DFT results

DFT (r2SCAN) gives monoclinic Rb4In4Po3Te [Cm] a mean separation ⟨d⟩ between polonium and its 2 closest neighbors of 3.061 angstrom and a mean separation ⟨d⟩ between tellurium and its 2 closest neighbors of 2.993 angstrom.
DFT (r2SCAN) predicts that monoclinic Rb4In4PoTe3 [Cm] has a mean separation ⟨d⟩ between polonium and its 2 closest neighbors of 3.051 angstrom and a mean separation ⟨d⟩ between tellurium and its 2 closest neighbors of 2.985 angstrom.